First-principles data

PbCrF4 in C2/m / r2SCAN / mean bond length between the Cr site and its 4 nearest neighbours 1.972 Å